Calculated properties

Formula; Theory; Remark; Result
Cl on Se's site beside a vacancy of Se in the same plane in free-standing monolayer 2H-MoSe2; HSE06; "a lower bound, as the guest's own compounds aren't counted; not checked against measurements"; "E_f (q = 0, Mo-rich, μ_Cl from Cl2 gas) 0.98 eV; E_f (q = 0, Se-rich, μ_Cl from Cl2 gas) 3.29 eV"
free-standing monolayer h-BN hosting Mg at one B site beside one missing N atom; rev-vdW-DF2; "depends on the cell's size; a lower bound, as the guest's own compounds aren't counted; not checked against measurements"; "E_form (neutral, B-rich, hcp Mg reservoir) 5.15 eV; E_form (neutral, N-rich, hcp Mg reservoir) 5.15 eV"
Sc_Hf defect in a free-standing 1T-HfS2 monolayer; rev-vdW-DF2; "depends on the cell's size; not checked against measurements"; formation energy when neutral (from hcp Sc and hcp Hf) 0.45 eV